Computed values

NbRuCo2 (P4/mmm) / DFT-HSE06 / mean atomic volume: 12 Å³ per atom
PtHf3Se8 (#164), +0.8% biaxial strain parallel to (0001) / HSE06+D3(BJ) / mean atomic volume: 23 Å³ per atom